crystal, space group, case, theory, remark, result
gas-phase ligand exchange Ir(MeCp)(chd) + Al(CH3)3 → Ir(CH3)(chd) + Al(MeCp)(CH3)2, -, "chd: 1,3-cyclohexadiene", ωB97X-D3(BJ), -, ΔS of reaction at 1 bar and 298 K 17.5 J/(mol K); zero-point energy difference (products minus reactants) -1.4 kJ mol⁻¹
3C-SiC, F-43m, "Ag on C's site, charge +3, no free-carrier scattering", r2SCAN + T-matrix and Boltzmann transport, this method missed its lab check on dopants that give free carriers; the defect's scattering is probably a little low, κL at 300 K with 1 × 10¹⁷ defects/cm³ 500 W/(m·K); phononic thermal conductivity at 300 K with 1 × 10¹⁸ defects per cubic centimeter 484 W/(m·K); 300 K lattice thermal conductivity at a defect density of 1E19 cm-3 400 W/(m·K); lattice contribution to the thermal conductivity at 300 K with 1 × 10²⁰ defects per cm³ 186 W/(m·K)
"breaking of the Ga-O bond in a cluster model of Ga₂O₃, Ga(OH)₂(H₂O)-OGa(OH)₂(H₂O), on reaction with HCl in the aqueous phase", -, "pathway with the new ligand coordinating to the metal first, 3 additional explicit waters, preformed etchant complex at 1 mol/L", ωB97M-V/C-PCM//B3LYP-D4, "this method missed its lab check; the metal has fewer neighbors than in many solids, so may react far more easily than its film; the metal may hold too few waters; ωB97M-V's barriers on metals are below measured ones; forms with a further bridge, which can be much lower, were left out", Gibbs free energy of activation ΔG‡ at 25 °C for the greatest climb from the reactants or any previously reached minimum 28.4 kJ mol⁻¹; base-10 logarithm of the per-bond Eyring rate in s⁻¹ at 25 °C and a pre-associated etchant concentration of 1 mol L⁻¹ 7.8
"dried a-SiO₂ with strained, exposed Si atoms and 1.4 free OH groups per nm²", -, "C atom (bonded to 3 H and N; C-N 1.50 Å) of intact adsorbed Hf(NEtMe)4, surface coverage 0.69 nm⁻²", HSE06 ΔSCF on r2SCAN+rVV10 geometries, "its lab check passed, but had no case like this; one small patch, and a learned potential made the glass; the surface is metastable, as it has a lower form; at best metastable, as a reacted form is lower", "C 1s core-level binding energy (CLBE, from the surface's pre-adsorption vacuum level, aligned to one measured peak) 291.68 eV"
Rh(C₂H₄)₂(acac)/purge/H₂/purge cycle for thermal ALD of Rh on Rh(211), -, "doses: 10 Pa for 2 s then 100 Pa for 10 s, with 5 s purges, acac: acetylacetonate", a mean-field microkinetic model on optB88-vdW//rev-vdW-DF2 (worse than guessing on published processes), "this model missed its lab check; every site acts as a step edge in the model; the model has no sink for the precursor's carbon, so any that stays limits growth; saturation is unsure, as dense layers rebuild the surface; self-limited growth", net areal density of Rh atoms added per cycle at 200 °C 1.5 atoms/nm²; net areal density of Rh atoms added per cycle at 300 °C 2.2 atoms/nm²; net areal density of Rh atoms added per cycle at 400 °C 2.3 atoms/nm²
ZB gallium monoarsenide, -, "nearest-neighbor Si_As–Hᵢ pair, charge 0, nearly C3v symmetry, local vibrational mode: the 2nd highest of 6, an asymmetric Ga-Si-Ga stretch", RPBE at r2SCAN's lattice, -, "harmonic vibrational frequency (64-site supercell, single k-point) 431 cm⁻¹"
gas-phase reaction AlF3(NMe3) → AlF3 + NMe3, -, -, a collision-limit estimate on PBE0-D3(BJ), not checked against measurements, "log10(k∞,max/s⁻¹) at 200 °C -2.2; log10(k∞,max/s⁻¹) at 300 °C 1.3; log10(k∞,max/s⁻¹) at 400 °C 3.8"
low-density amorphous structure of InGaZnO₄ at 4.75 grams per cubic centimetre, -, "In atom (bonded to 5 O; 3.15 Å from the defect) at an O vacancy holding two H (charge 0; as two H on metals; the missing O was bonded to 2 In, 1 Ga and 1 Zn; nearest metals Zn at 2.0 Å, Ga at 2.4 Å, In at 2.5 Å, In at 2.5 Å and Ga at 3.3 Å)", r²SCAN, "such values missed their lab check, which had only other elements; a learned potential made the glass; the sign means little, as η is near 1", ¹¹⁵In quadrupolar coupling constant C_Q -75 MHz; η (EFG) 0.97
hydroxylated m-HfO₂(1̄11) with terminal and bridging OH coverages of 2.3 and 2.3 nm⁻², -, "P atom (in C4H10O3P; bonded to 3 O and C) of reacted BuPO3H2 (split into C4H10O3P (on Hf) and H (on O)), surface coverage 0.76 nm⁻²", HSE06 ΔSCF on r2SCAN+rVV10 geometries, not checked against measurements; other products may be lower, core-level P 2p3/2 binding-energy shift (relative to P bonded to 3 O and C in gaseous BuPO3H2) -0.90 eV
NH₂/NH-terminated β-Si₃N₄(0001) with 6.0 NH₂ nm⁻² and 6.0 NH nm⁻², -, "Se atom (in HSe, which has no bond to the surface; bonded to H; accepting 4 H bonds from N) of reacted H2Se (split into HSe (with no bond to the surface) and H (on N)), surface coverage 0.67 nm⁻²", HSE06 ΔSCF on r2SCAN+rVV10 geometries, "its lab check passed, but had no case like this; its calibration, in a metal, may not carry over; other products may be lower", "Se 3d5/2 core-level binding energy (CLBE, from the surface's pre-adsorption vacuum level, aligned to one measured peak) 56.91 eV"
cyclo-[C(CH₂CH₃)(SiI₃)CHCHCHCH] on Si-terminated NiSi₂(111), -, -, optB88-vdW//rev-vdW-DF2, the same calculation in rev-vdW-DF2 missed its lab check on binding energies, "adsorption Gibbs free energy ΔG_ads(T, p) at T = 200 °C and p = 10 Pa, harmonic approximation 0.36 eV; adsorption Gibbs free energy ΔG_ads(T, p) at T = 300 °C and p = 10 Pa, harmonic approximation 0.69 eV; adsorption Gibbs free energy ΔG_ads(T, p) at T = 400 °C and p = 10 Pa, harmonic approximation 1.01 eV"
Si vacancy with added 2 H near the interface of SiO2 on Si(001) (model 3), -, "depth in Si = 3.4 Å, relative to interface 1", HISS, one site in one model; includes a wider rearrangement of the stack; not checked against measurements, energy released on binding 2 free H atoms at constant charge -1 6.00 eV; energy released on binding 2 free H atoms at constant charge -2 6.04 eV; binding energy (positive if bound) relative to 2 free H atoms (Fermi level at the CBM of Si) 6.00 eV